First-principles data

## KNaSbH (space group P3m1)
GGA-PBEsol results
atomic volume: 28.1 Å3/atom

## TiTaCu2 (space group P-6m2)
r²SCAN results
lattice parameter a: 2.743 Å
length of lattice vector c: 9.077 Å
ρ_calc: 9.992 g/cm^3
mean distance to the closest neighbouring atom: 2.743 Å